DFT results

Task: estimate the r2SCAN meta-GGA result for CaCr2Al10 [P4/nmm].
Answer: chromium electric field gradient (Vzz) -0.63 ×10²¹ V/m², ηQ(Cr) 0.53, Cr quadrupolar coupling constant CQ (absolute value) 2.30 MHz and Cr NQR frequency ν_NQR (highest line) 1.20 MHz